MnCl2 (R-3m): theory against experiment

Cohesive energy. Measurements give 3.5 eV per atom (heats of formation). Calculations give 3.37 eV/atom with DFT (PBE).

Density. Measurements give 2.98 g/cm³ (hexagonal, 298 K). Calculations give 2.61 g/cm³ with DFT (PBE).

Formation energy. In the lab it is -481.3 kJ/mol, or -1.663 eV/atom (formation enthalpy, hexagonal). Calculations give -1.112 eV/atom with DFT (PBE).